Calculated properties

* a-Si3N4 with 4.3 NH2 sites and 4.3 NH sites per nm² of surface, B atom (bonded to 3 Cl, and to N of the surface) of intact adsorbed BCl3, areal coverage of 0.86 per square nanometer: r²SCAN+rVV10 (remark: one small patch, and a learned potential made the glass; the surface is metastable, as it has a lower form) minimum B–Cl bond length 1.84 Å, d_max(B–Cl) 1.88 Å, adsorbate–substrate bond distance d(B–N) 1.55 Å, height above the topmost non-hydrogen atom of the adsorbate-free surface 0.5 Å
* pristine Mo(110), B atom (bonded to 3 Cl, and to 3 Mo of the surface) of intact adsorbed BCl3, areal coverage of 0.89 per square nanometer: r²SCAN+rVV10 (remark: at best metastable, as a reacted form is lower) minimum B–Cl bond length 1.88 Å, d_max(B–Cl) 1.89 Å, minimum B–Mo bond distance to the substrate 2.36 Å, distance from B to the farthest surface Mo atom bonded to it 2.60 Å, height above the topmost non-hydrogen atom of the adsorbate-free surface 2.0 Å
* Ru(0001), with a quarter layer of O in hcp hollows (2×2), B atom (bonded to 3 Cl, and to Ru of the surface) of intact adsorbed BCl3, coverage 0.99 per nm²: r²SCAN+rVV10 (remark: at best metastable, as a reacted form is lower) minimum B–Cl bond length 1.79 Å, d_max(B–Cl) 1.99 Å, adsorbate–substrate bond distance d(B–Ru) 2.17 Å, height above the topmost non-hydrogen atom of the adsorbate-free surface 1.0 Å
* Si(100)-p(2×2) (clean, buckled dimers), B atom (bonded to 3 Cl, and to Si of the surface) of intact adsorbed BCl3, areal coverage of 0.85 per square nanometer: r²SCAN+rVV10 (remark: at best metastable, as a reacted form is lower) minimum B–Cl bond length 1.83 Å, d_max(B–Cl) 1.90 Å, adsorbate–substrate bond distance d(B–Si) 2.04 Å, height above the topmost non-hydrogen atom of the adsorbate-free surface 1.6 Å
* α-cristobalite SiO2(101) slab with single (Q3) silanols at a coverage of 4.9 nm⁻², B atom (bonded to 3 Cl, and to O of the surface) of intact adsorbed BCl3, areal coverage of 0.61 per square nanometer: r²SCAN+rVV10 minimum B–Cl bond length 1.81 Å, d_max(B–Cl) 1.85 Å, adsorbate–substrate bond distance d(B–O) 1.57 Å, height above the topmost non-hydrogen atom of the adsorbate-free surface 1.4 Å